{"formula": "a single Cu adatom on Cu(100) with Ti in a quarter of its top layer", "xc": "PBEsol", "remark": "not checked against measurements; the added element's arrangement is assumed", "minimum activation energy for surface diffusion by hopping [eV]": 0.661, "surface exchange barrier [eV]": 0.288}